DFT results

Ta2AsP, (11-20) film, thickness ~10 Å, Si replacing the outermost As atoms
functional: GGA-PBEsol
electronic DOS in a window of about ±0.2 eV centered on the Fermi energy: 0.515 states/eV per atom

BiSbSeTe2 in Pm, monoclinic
functional: PBE+D3(BJ)
lattice parameter a: 7.336 Å
length of lattice vector b: 4.251 Å
lattice constant c: 10.17 Å
β (conventional cell): 103.1 deg